First-principles data

Task: estimate the SevenNet-0 (machine-learned potential) result for Sb substituting for Hf (site 2 of 3) in Hf3ZrS7Se in P3m1 (1 in 12) (remark: doubtful: it includes the strain energy of another functional's geometry).
Answer: energy of substitution 3.92 eV

Q: What does PBEsol give for a (10-10)-oriented surface of KCoCl3 in P63/mmc (thickness t = 17.7 Å)?
A: The work function Φ is 4.67 eV.

Task: estimate the HSE12s result for a neutral C vacancy (site 1 of 4) in Ti5V3C4 in Cm (36-atom cell).
Answer: DOS within ~0.4 eV of EF 0.545 states/eV per atom

Task: estimate the PET-OMAD-S (machine-learned potential) result for Mo substituting for Ta in TiTaNbRh in F-43m (1 in 8).
Answer: energy of substitution 0.30 eV